First-principles data

Formula & System & Functional & Remark & Result \\
\hline
porous organosilicate glass (SiCOH) with two methyl groups to three Si (modelled as Si27C18O45H54) & reaction Si-O + HBr → Si-Br + H-O of one molecule with one Si-O bond, at one 1.64 Å bond picked for a low transition state, with the attacked Si bonded to 3 O and 1 C, and the leaving O to 2 Si at an angle of 133° to the bond & r²SCAN+rVV10 & this method missed its lab check on reaction energies; the glass is a bond-switching model & Gibbs free energy of reaction at 25 °C with each gas at 1 bar 0.65 eV; Gibbs free energy of reaction at 400 °C with each gas at 1 bar 1.19 eV; Gibbs free energy of reaction at 900 °C with each gas at 1 bar 1.88 eV \\
Al2O3 in the amorphous state & reaction Al-O + CH3OH → Al-OCH3 + H-O of one molecule with one Al-O bond, one representative bond, d(Al–O) = 1.77 Å, forming ∠Al–O–Al = 127° and 130°, attacked Al bound to 5 O, leaving O to 3 Al & r²SCAN+rVV10 & this method missed its lab check on reaction energies; a learned potential made the glass; other bonds change too; the search is unsure in glasses with a metal; the molecule splits at another bond first & Gibbs free energy of reaction at 25 °C with each gas at 1 bar 2.74 eV; Gibbs free energy of reaction at 400 °C with each gas at 1 bar 3.53 eV; Gibbs free energy of reaction at 900 °C with each gas at 1 bar 4.55 eV \\
hydrogenated amorphous silicon carbonitride (a-SiCN:H, 21 at.% H, Si46N32C26H28 cell) & reaction Si-H + H2O → Si-OH + H2 of one molecule with one Si-H bond, at one 1.49 Å bond picked for a low transition state and for a low product, with the attacked Si bonded to 1 H and 3 N, and the leaving H to 1 Si & r²SCAN+rVV10 & this method missed its lab check on reaction energies; the glass is a bond-switching model; this glass's gap and easiest reactions may be those of defects & ΔGr (byproduct removed to the gas phase, T = 25 °C, pi = 1 bar for every gas) -1.38 eV; ΔGr (byproduct removed to the gas phase, T = 400 °C, pi = 1 bar for every gas) -1.26 eV; ΔGr (byproduct removed to the gas phase, T = 900 °C, pi = 1 bar for every gas) -1.16 eV \\
amorphous H12Si108 (a-Si:H, 10 at.% H) & reaction Si-H + H2 → Si-H + H2 of one molecule with one Si-H bond, at one 1.5 Å bond picked for a low transition state, with the attacked Si bonded to 1 H and 3 Si, and the leaving H to 1 Si & r²SCAN+rVV10 & this method missed its lab check on reaction energies; a learned potential made the glass; some cells of the glass have a lower form; an exchange, so it measures only a rearrangement of the glass & ΔGr (byproduct removed to the gas phase, T = 25 °C, pi = 1 bar for every gas) 0.00 eV; ΔGr (byproduct removed to the gas phase, T = 400 °C, pi = 1 bar for every gas) 0.00 eV; ΔGr (byproduct removed to the gas phase, T = 900 °C, pi = 1 bar for every gas) 0.00 eV \\
Zr2Al2O7 in the amorphous state & reaction Zr-O + H2O → Zr-OH + H-O of one molecule with one Zr-O bond, one bond chosen for a low-lying TS, d(Zr–O) = 2.23 Å, ∠Zr–O–Zr = 87° and 146° from this bond, 7 O on the attacked Zr, 3 Zr on the leaving O & r²SCAN+rVV10 & this method missed its lab check on reaction energies; a learned potential made the glass; other bonds change too; the search is unsure in glasses with a metal; the molecule falls apart with no barrier & Gibbs free energy of reaction at 25 °C with each gas at 1 bar -0.37 eV; Gibbs free energy of reaction at 400 °C with each gas at 1 bar 0.31 eV; Gibbs free energy of reaction at 900 °C with each gas at 1 bar 1.20 eV \\
amorphous Si4O5N2 & reaction Si-N + H2O → Si-OH + H-N of one molecule with one Si-N bond, at one 1.73 Å bond picked as typical, with the attacked Si bonded to 2 O and 2 N, and the leaving N to 3 Si at angles of 107° and 129° to the bond & r²SCAN+rVV10 & this method missed its lab check on reaction energies; a learned potential made the glass; the attacked bond doesn't fully break & Gibbs free energy of reaction at 25 °C with each gas at 1 bar 1.36 eV; Gibbs free energy of reaction at 400 °C with each gas at 1 bar 2.00 eV; Gibbs free energy of reaction at 900 °C with each gas at 1 bar 2.82 eV \\
organosilicate glass (SiCOH) with CH2 as a quarter of its bridges (modelled as Si32C16O48H32) & reaction Si-O + NH3 → Si-NH2 + H-O of one molecule with one Si-O bond, at one 1.64 Å bond picked as typical, with the attacked Si bonded to 2 O and 2 C, and the leaving O to 2 Si at an angle of 131° to the bond & r²SCAN+rVV10 & this method missed its lab check on reaction energies; the glass is a bond-switching model; other bonds change too & Gibbs free energy of reaction at 25 °C with each gas at 1 bar 2.00 eV; Gibbs free energy of reaction at 400 °C with each gas at 1 bar 2.64 eV; Gibbs free energy of reaction at 900 °C with each gas at 1 bar 3.43 eV \\
hydrogenated amorphous silicon carbonitride (a-SiCN:H, 39 at.% H, Si36N22C28H54 cell) & reaction Si-N + CH3OH → Si-OCH3 + H-N of one molecule with one Si-N bond, one site chosen for a low TS energy: bond length 1.75 Å, Si under attack bound to 1 H and 3 N, departing N bound to 3 Si at 113° and 122° from the bond & r²SCAN+rVV10 & this method missed its lab check on reaction energies; the glass is a bond-switching model & Gibbs free energy of reaction at 25 °C with each gas at 1 bar 0.25 eV; Gibbs free energy of reaction at 400 °C with each gas at 1 bar 0.89 eV; Gibbs free energy of reaction at 900 °C with each gas at 1 bar 1.70 eV \\
fluorosilicate glass (SiOF) with 7% F (modelled as Si36F8O68) & reaction Si-F + HBr → Si-Br + HF of one molecule with one Si-F bond, at one 1.59 Å bond picked for a low transition state, with the attacked Si bonded to 1 F and 3 O, and the leaving F to 1 Si & r²SCAN+rVV10 & this method missed its lab check on reaction energies; the glass is a bond-switching model & ΔGr (byproduct removed to the gas phase, T = 25 °C, pi = 1 bar for every gas) 0.67 eV; ΔGr (byproduct removed to the gas phase, T = 400 °C, pi = 1 bar for every gas) 0.68 eV; ΔGr (byproduct removed to the gas phase, T = 900 °C, pi = 1 bar for every gas) 0.68 eV \\
non-crystalline SiBCN with 8 atom % H (represented by Si28B24N54C8H10) & reaction Si-N + H2O → Si-OH + H-N of one molecule with one Si-N bond, at one 1.72 Å bond taken as typical, where the attacked silicon bonds to 3 N and 1 C and the departing nitrogen to 1 B and 2 Si, making angles of 108° and 117° with the bond & r²SCAN+rVV10 & this method missed its lab check on reaction energies; the glass is a bond-switching model; other bonds change too; this glass's gap and easiest reactions may be those of defects; the attacked bond doesn't fully break & Gibbs free energy of reaction at 25 °C with each gas at 1 bar 1.25 eV; Gibbs free energy of reaction at 400 °C with each gas at 1 bar 1.93 eV; Gibbs free energy of reaction at 900 °C with each gas at 1 bar 2.81 eV \\
a-C:H (36 at.% H, C96H54) & reaction C=C + H2O → C(OH)-CH of one molecule with one C=C bond, at one 1.37 Å bond picked for a low product, with the attacked C bonded to 1 H and 2 C, and the double bond's other C to 3 C at angles of 108° and 127° to the bond & r²SCAN+rVV10 & this method missed its lab check on reaction energies; the glass is a bond-switching model & Gibbs free energy of reaction at 25 °C with each gas at 1 bar -0.29 eV; Gibbs free energy of reaction at 400 °C with each gas at 1 bar 0.37 eV; Gibbs free energy of reaction at 900 °C with each gas at 1 bar 1.23 eV \\
SiOₓ glass (x = 1.75, simulated as Si40O70) & reaction Si-O + H2O → Si-OH + H-O of one molecule with one Si-O bond, at one 1.64 Å bond picked for a low transition state and for a low product, with the attacked Si bonded to 3 O and 1 Si, and the leaving O to 2 Si at an angle of 139° to the bond & r²SCAN+rVV10 & this method missed its lab check on reaction energies; the glass is a bond-switching model & Gibbs free energy of reaction at 25 °C with each gas at 1 bar -0.17 eV; Gibbs free energy of reaction at 400 °C with each gas at 1 bar 0.43 eV; Gibbs free energy of reaction at 900 °C with each gas at 1 bar 1.19 eV \\